## Nd9Th (space group P4/m)
r2SCAN+rVV10 results
average volume per atom: 34.5 Å³ per atom

## TbTeF (space group P213, no. 198)
HSE06 results
remark: 4f levels left out
calculated band gap: 3.41 eV